Within r2SCAN, LiOCN [I-4] is found to have a net magnetic moment μ of 0.00 μ_B/atom.
Within r2SCAN, CsLi5S3 [Cmcm] is found to have a net magnetic moment μ of 0.00 μ_B/atom.